r2SCAN+rVV10 run on Pr2Se5U [Pnma], (001) slab, terminated by Se over 3 Se, from the bulk band edges (remark: 4f levels left out) finished: EA = 4.9 eV
HSE run on Cl4GdLi [I4_1/a], (112) slab, terminated by Cl over 2 Cl, from the bulk band edges finished: EA = 2.9 eV
HSE run on danburite (B2CaO8Si2), (101) slab, terminated by 2 O over Ca, from the bulk band edges finished: EA = 0.8 eV
r2SCAN+rVV10 run on ClCuHgS [Pmma], (001) slab, terminated by Cl over Cu2Hg, from the bulk band edges finished: EA = 4.6 eV